DFT results

K2Mg2SbP (P4mm), 1 + 1 superlattice; PET-OMAD-S (machine-learned potential); ΔH_f -0.61 eV/atom